DFT (PBE) predicts that a (001) film of TiSi2 (about 9 Å thick, with Hf for the outermost Ti) has an E_vac − EF of 3.61 eV.
MACE-MPA-0 (machine-learned potential) gives a (11-20) slab of barium nitride Ba2N (space group R-3m) (5.9 Å thick film) a surface formation energy of 0.28 J/m2.
AM05 gives the (110) zincblende SiGe surface (space group F-43m) (H-terminated 17.6 Å slab) a calculated bandgap energy of 0.87 eV. When Si0.5Ge0.5 (alloy, amorphous) is measured, the optical gap is 1.45 eV (film, hydrogenated a-Si,Ge:H, about 50 at.% Ge, glow discharge, Tauc plot).
DFT-LDA predicts that the (001) Cd surface (space group I4/mmm) (13.1 Å thick film) has an electronic density of states near the Fermi level (within about 0.2 eV) of 0.461 states/eV per atom.